Calculated properties

1. cubic ordered AlSb0.75As0.25 [P-43m], Sn atom occupying an As lattice site, alloy with an ordered atomic arrangement: DD-RSH-CAM dNN(Sn–Al) at q = 0 2.64 Å, Sn displacement from the ideal lattice site, charge state 0 0.07 Å